{"formula": "t-Hf0.5Zr0.5O2 (100) slab in vacuum (P42/nmc, 8 cation layers)", "case": "indexed with a = 3.6 Å, b = 3.6 Å, c = 5.2 Å, alternating Hf/Zr layers, coverage of 3 HCl per 37 Å² surface cell on each side", "xc": "r²SCAN+rVV10", "remark": "not checked against measurements", "mean bond length in cation layer 1 (counted from the surface, mean of both faces) [Å]": 2.202, "mean bond length in cation layer 2 (counted from the surface, mean of both faces) [Å]": 2.177, "mean bond length in cation layer 3 (counted from the surface, mean of both faces) [Å]": 2.157, "mean bond length in cation layer 4 (counted from the surface, mean of both faces) [Å]": 2.155}